reaction Ru(acac)2(CO)2(g) + 2 CH3OH(g) → Ru(s) + 9/2 C2H4(g) + 3 CO2(g) + 2 HCHO(g), acac: acetylacetonate | CCSD(T) with measured sublimation enthalpies | ΔH_298K for the reaction: 3.47 eV
reaction Nb(CH3O)5(g) + 8 SiH2I2(g) → NbSi2(s) + 5 SiI3OCH3(g) + SiH3I(g) + 13/2 H2(g) | ωB97M(2) with measured sublimation enthalpies and rev-vdW-DF2's formation energy of the solid (remark: the same calculation in ωB97M-V missed its lab check) | ΔH_298K for the reaction: -4.23 eV
reaction 3 Ir(C2H4)2Cp(g) + 5 SiH3CH3(g) → Ir3Si5(s) + 3 CpH(g) + 17/2 C2H4(g) + 17/2 H2(g) | ωB97M(2) with measured sublimation enthalpies and rev-vdW-DF2's formation energy of the solid (remark: the same calculation in ωB97M-V missed its lab check) | ΔH_298K for the reaction: 1.44 eV
the reaction MoF5(g) + 5/3 SiH3CH3(g) → Mo(s) + 5/3 SiF3CH3(g) + 5/2 H2(g) | CCSD(T) with measured sublimation enthalpies | ΔH_298K for the reaction: -8.32 eV
reaction Rh(EtCp)(cod)(g) + 30 H2O(g) → Rh(s) + 15 CO2(g) + 81/2 H2(g), cod: 1,5-cyclooctadiene | ωB97M-V with measured sublimation enthalpies (remark: this method missed its lab check) | ΔH_298K for the reaction: 13.05 eV
the reaction Ir(MeCp)(chd)(g) + 12 HCOOH(g) → Ir(s) + 24 CO(g) + 39/2 H2(g), chd: 1,3-cyclohexadiene | CCSD(T) with measured sublimation enthalpies | ΔH_298K for the reaction: 16.89 eV
reaction TiBr4(g) + Si2Cl6(g) + 5 H2(g) → TiSi2(s) + 4 HBr(g) + 6 HCl(g) | CCSD(T) with measured sublimation enthalpies and rev-vdW-DF2's formation energy of the solid | ΔH_298K for the reaction: 6.71 eV
reaction 3 Ir(CH2CHCH2)(CO)3(g) + SiHCl3(g) + 5/2 H2(g) → Ir3Si(s) + 3 CH3CHCH2(g) + 9 CO(g) + 3 HCl(g) | CCSD(T) with measured sublimation enthalpies and rev-vdW-DF2's formation energy of the solid | ΔH_298K for the reaction: 2.94 eV
the reaction Co(acac)3(g) + 2 SiH2I2(g) → CoSi2(s) + 2 CH3CCH(g) + 3 CH2CO(g) + 3 CO(g) + 7/2 H2(g) + 4 HI(g), acac: acetylacetonate | ωB97M-V with measured sublimation enthalpies and rev-vdW-DF2's formation energy of the solid (remark: this method missed its lab check) | ΔH_298K for the reaction: 11.66 eV
the reaction 3 Ni(CH2CHCH2)2(g) + SiH4(g) → Ni3Si(s) + 5 CH3CHCH2(g) + CH2CCH2(g) | ωB97M-V with measured sublimation enthalpies and rev-vdW-DF2's formation energy of the solid (remark: this method missed its lab check) | ΔH_298K for the reaction: -7.11 eV
the reaction Ni(CH2CHCH2)2(g) + H2(g) → Ni(s) + 2 CH3CHCH2(g) | ωB97M(2) with measured sublimation enthalpies (remark: the same calculation in ωB97M-V missed its lab check) | ΔH_298K for the reaction: -0.50 eV
reaction Ru(tmm)(CO)3(g) + 3 [AlH(CH3)2]2(g) → RuAl6(s) + CH3C(CH2)CH3(g) + 3 CO(g) + 2 H2(g) + 12 CH3(g), tmm: trimethylenemethane | ωB97M(2) with measured sublimation enthalpies and rev-vdW-DF2's formation energy of the solid (remark: the same calculation in ωB97M-V missed its lab check) | ΔH_298K for the reaction: 21.67 eV
reaction Rh(CH2CHCH2)3(g) + AlCl3(g) + 3 H2(g) → RhAl(s) + 3 CH3CHCH2(g) + 3 HCl(g) | CCSD(T) with measured sublimation enthalpies and rev-vdW-DF2's formation energy of the solid | ΔH_298K for the reaction: -0.95 eV
reaction Ni(dmap)2(g) + SiH2Cl2(g) → NiSi(s) + 2 CH3N(CH3)CH2C(CH3)O(g) + H2(g) + 2 HCl(g), dmap: 1-dimethylamino-2-propoxide | CCSD(T) with measured sublimation enthalpies and rev-vdW-DF2's formation energy of the solid | ΔH_298K for the reaction: 1.73 eV
reaction 13/4 [AlCl3]2(g) + TiI4(g) + 13/2 H2(g) → Al3Ti(s) + 13/4 AlCl2I(g) + 1/4 AlI3(g) + 13 HCl(g) | ωB97M-V with measured sublimation enthalpies and rev-vdW-DF2's formation energy of the solid (remark: this method missed its lab check) | ΔH_298K for the reaction: 15.79 eV
reaction TiI4(g) + 3/5 [AlI3]2(g) + 7/2 H2(g) → TiAl(s) + 1/5 AlI3(g) + 7 HI(g) | ωB97M-V with measured sublimation enthalpies and rev-vdW-DF2's formation energy of the solid (remark: this method missed its lab check) | ΔH_298K for the reaction: 5.66 eV
reaction Ni(iPr-dad)2(g) + Si2H6(g) → NiSi2(s) + 4 CH3C(CH2)NH2(g) + 2 C2H4(g) + H2(g), iPr-dad: 1,4-diisopropyl-1,4-diazabutadiene | ωB97M-V with measured sublimation enthalpies and rev-vdW-DF2's formation energy of the solid (remark: this method missed its lab check) | ΔH_298K for the reaction: -0.47 eV
the reaction MoCl4(g) + 3 SiH4(g) → MoSi2(s) + SiCl4(g) + 6 H2(g) | ωB97M(2) with measured sublimation enthalpies and rev-vdW-DF2's formation energy of the solid (remark: the same calculation in ωB97M-V missed its lab check) | ΔH_298K for the reaction: -5.28 eV
reaction 2 Co(Me-amd)2(g) + 11 AlH3(N(CH3)3)(g) → Co2Al9(s) + 2 AlH2(Me-amd)(g) + 11 N(CH3)3(g) + 2 CH3CN(g) + 2 HCN(g) + 31/2 H2(g) + 2 CH4(g), Me-amd: N,N'-dimethylacetamidinate | ωB97M-V with measured sublimation enthalpies and rev-vdW-DF2's formation energy of the solid (remark: this method missed its lab check) | ΔH_298K for the reaction: -2.92 eV